Computed values

crystal & space group & method & remark & energy of mixing from Sr5Ta4O15 and Sr5Sb4O15 in the P-3m1 structure [meV/atom] \\
\hline
Sr$_5$Ta$_3$SbO$_{15}$ & P3m1 & PBEsol & doubtful: the cell and its end members may not have kept one structure & -2.697 \\